Crystal; Symmetry; System; experiment; Method; Surface energy [J/m²]
Ag; Fm-3m; (111) surface, ending in Ag over Ag; Ag (Fm-3m): mean surface energy 1.14 J/m² (crystal-vapour); r2SCAN; 0.9